Computed values

| Crystal | Space group | System | Method | Maximum n-type thermoelectric figure of merit at 600 K (κL scaled from 300 K) |
|---|---|---|---|---|
| In3AsSe3 | Cm | - | derived from AMSET without the carriers' screening of phonons (r2SCAN's bands fitted to HSE06's, with spin-orbit coupling), and from the phonons' Boltzmann equation (r2SCAN+rVV10) | 0.201 |
| SrIn2P2 | P6_3/mmc | - | derived from AMSET without the carriers' screening of phonons (r2SCAN's bands fitted to HSE06's, with spin-orbit coupling), and from the phonons' Boltzmann equation (r2SCAN) | 0.326 |
| Bi2TeS2 | R-3m | temperature: 300 | derived from AMSET without the carriers' screening of phonons (r2SCAN's bands fitted to HSE06's, with spin-orbit coupling), and from the phonons' Boltzmann equation (r2SCAN+rVV10) | 0.251 |
| MgZn4Te5 | I-4 | temperature: 600, bands: hse06, carriers: electrons, doping: 19 | derived from AMSET without the carriers' screening of phonons (r2SCAN's bands fitted to HSE06's, with spin-orbit coupling), and from the phonons' Boltzmann equation (r2SCAN+rVV10) | 0.0476 |
| KCuTe | P63/mmc | - | derived from AMSET without the carriers' screening of phonons (r2SCAN's bands fitted to HSE06's, with spin-orbit coupling), and from the phonons' Boltzmann equation (r2SCAN) | 0.16 |
| RbCuHfSe3 | Cmcm | temperature: 600, bands: hse06, carriers: electrons, doping: 19 | derived from AMSET without the carriers' screening of phonons (r2SCAN's bands fitted to HSE06's, with spin-orbit coupling), and from the phonons' Boltzmann equation (r2SCAN) | 0.439 |
| SbS2 | P2_1 | - | derived from AMSET without the carriers' screening of phonons (r2SCAN's bands fitted to HSE06's, with spin-orbit coupling), and from the phonons' Boltzmann equation (r2SCAN+rVV10) | 0.777 |
| beta-NaFeO2-type LiGaS2 | - | - | derived from AMSET without the carriers' screening of phonons (r2SCAN's bands fitted to HSE06's, with spin-orbit coupling), and from the phonons' Boltzmann equation (r2SCAN) | 0.0269 |
| MgCdGe2P4 | I-4 | - | derived from AMSET without the carriers' screening of phonons (r2SCAN's bands fitted to HSE06's, with spin-orbit coupling), and from the phonons' Boltzmann equation (r2SCAN+rVV10) | 0.38 |
| K2SrMgSb2 | Pmc2_1 | - | derived from AMSET without the carriers' screening of phonons (r2SCAN's bands fitted to HSE06's, with spin-orbit coupling), and from the phonons' Boltzmann equation (r2SCAN+rVV10) | 0.221 |
| Sr2ZnS3 | Pnma | - | derived from AMSET without the carriers' screening of phonons (r2SCAN's bands fitted to HSE06's, with spin-orbit coupling), and from the phonons' Boltzmann equation (r2SCAN+rVV10) | 0.111 |
| Mg2HgS3 | Cmc21 | temperature: 300 | derived from AMSET without the carriers' screening of phonons (r2SCAN's bands fitted to HSE06's, with spin-orbit coupling), and from the phonons' Boltzmann equation (r2SCAN+rVV10) | 0.125 |
| orthorhombic LiInS2 | - | - | derived from AMSET without the carriers' screening of phonons (r2SCAN's bands fitted to HSE06's, with spin-orbit coupling), and from the phonons' Boltzmann equation (r2SCAN+rVV10) | 0.050 |
| chalcopyrite MgSiAs2 | - | - | derived from AMSET without the carriers' screening of phonons (r2SCAN's bands fitted to HSE06's, with spin-orbit coupling), and from the phonons' Boltzmann equation (r2SCAN) | 0.102 |
| kesterite-type Cu2ZnSnS4 | - | - | derived from AMSET without the carriers' screening of phonons (r2SCAN's bands fitted to HSE06's, with spin-orbit coupling), and from the phonons' Boltzmann equation (r2SCAN) | 0.102 |
| MgCd4Se5 | I-4 | - | derived from AMSET without the carriers' screening of phonons (r2SCAN's bands fitted to HSE06's, with spin-orbit coupling), and from the phonons' Boltzmann equation (r2SCAN+rVV10) | 0.108 |
| MgZn2Se3 | Cc | - | derived from AMSET without the carriers' screening of phonons (r2SCAN's bands fitted to HSE06's, with spin-orbit coupling), and from the phonons' Boltzmann equation (r2SCAN+rVV10) | 0.0438 |
| Li3Sb | P6_3/mmc | - | derived from AMSET without the carriers' screening of phonons (r2SCAN's bands fitted to HSE06's, with spin-orbit coupling), and from the phonons' Boltzmann equation (r2SCAN+rVV10) | 0.3189 |
| half-Heusler LiGaSi | - | - | derived from AMSET without the carriers' screening of phonons (r2SCAN's bands fitted to HSE06's, with spin-orbit coupling), and from the phonons' Boltzmann equation (r2SCAN) | 0.513 |
| Sr5P8 | C2/m | - | derived from AMSET without the carriers' screening of phonons (r2SCAN's bands fitted to HSE06's, with spin-orbit coupling), and from the phonons' Boltzmann equation (r2SCAN) | 0.38 |
| Mg2GaPN4 | Pmn2_1 | - | derived from AMSET without the carriers' screening of phonons (r2SCAN's bands fitted to HSE06's, with spin-orbit coupling), and from the phonons' Boltzmann equation (r2SCAN) | 0.0078 |
| BiGa2S4 | P4/nnc | - | derived from AMSET without the carriers' screening of phonons (r2SCAN's bands fitted to HSE06's, with spin-orbit coupling), and from the phonons' Boltzmann equation (r2SCAN) | 0.0298 |
| Mg2ZnS3 | Cmc2_1 | temperature: 300 | derived from AMSET without the carriers' screening of phonons (r2SCAN's bands fitted to HSE06's, with spin-orbit coupling), and from the phonons' Boltzmann equation (r2SCAN+rVV10) | 0.026 |
| chalcopyrite MgGeP2 | - | - | derived from AMSET without the carriers' screening of phonons (r2SCAN's bands fitted to HSE06's, with spin-orbit coupling), and from the phonons' Boltzmann equation (r2SCAN) | 0.139 |
| Zn5Te4S | I-4 | temperature: 300 | derived from AMSET without the carriers' screening of phonons (r2SCAN's bands fitted to HSE06's, with spin-orbit coupling), and from the phonons' Boltzmann equation (r2SCAN+rVV10) | 0.067 |
| AgZn2GaSe4 | I-42m | - | derived from AMSET without the carriers' screening of phonons (r2SCAN's bands fitted to HSE06's, with spin-orbit coupling), and from the phonons' Boltzmann equation (r2SCAN) | 0.179 |
| SiTeS | Pbcm | temperature: 300 | derived from AMSET without the carriers' screening of phonons (r2SCAN's bands fitted to HSE06's, with spin-orbit coupling), and from the phonons' Boltzmann equation (r2SCAN+rVV10) | 0.202 |
| CdZn2O3 | Cc | - | derived from AMSET without the carriers' screening of phonons (r2SCAN's bands fitted to HSE06's, with spin-orbit coupling), and from the phonons' Boltzmann equation (r2SCAN) | 0.0407 |
| BiSiTe3 | P-31m | - | derived from AMSET without the carriers' screening of phonons (r2SCAN's bands fitted to HSE06's, with spin-orbit coupling), and from the phonons' Boltzmann equation (r2SCAN+rVV10) | 0.226 |
| MgZn4Se5 | P3m1 | - | derived from AMSET without the carriers' screening of phonons (r2SCAN's bands fitted to HSE06's, with spin-orbit coupling), and from the phonons' Boltzmann equation (r2SCAN) | 0.0318 |
| gamma-In2Se3 | P6_1 | - | derived from AMSET without the carriers' screening of phonons (r2SCAN's bands fitted to HSE06's, with spin-orbit coupling), and from the phonons' Boltzmann equation (r2SCAN+rVV10) | 0.259 |
| MgTe | F-43m | temperature: 600, bands: hse06, carriers: electrons, doping: 19 | derived from AMSET without the carriers' screening of phonons (r2SCAN's bands fitted to HSE06's, with spin-orbit coupling), and from the phonons' Boltzmann equation (r2SCAN) | 0.0424 |